FeCo5Ga2 (I4/mmm)
functional: PBEsol+DMFT
largest lasting moment of a d shell in the paramagnet: 2.528 μB
largest instantaneous moment of a d shell: 2.755 μB

titanium silver sulfide Ti$_3$Ag$_3$S$_8$ (R$\bar{3}$m)
functional: PBEsol+DMFT
largest lasting moment of a d shell in the paramagnet: 0.065 μB
largest instantaneous moment of a d shell: 1.459 μB
mass enhancement of the quasiparticles: 1.033

Mn$_4$Fe$_2$GeSi (P$\bar{4}$m2)
functional: PBEsol+DMFT
largest lasting moment of a d shell in the paramagnet: 2.444 μB
largest instantaneous moment of a d shell: 2.849 μB

cubic perovskite BaMoO$_3$
functional: PBEsol+DMFT
largest lasting moment of a d shell in the paramagnet: 0.493 μB
largest instantaneous moment of a d shell: 1.792 μB